Simulation summary

Meep, on r²SCAN gives monoclinic Sm2Au9Al3 [C2/c, monoclinic] an extinction ratio of the wire-grid polariser at a wavelength of 248 nm of 23.2 dB and a TM transmittance of the wire-grid polarizer at 248 nm of 45 %.

Meep, on r²SCAN gives orthorhombic TbPdSn [Pnma, orthorhombic] an extinction ratio of the wire-grid polariser at a wavelength of 365 nm of 24.0 dB and a TM transmittance of the wire-grid polarizer at 365 nm of 66 %.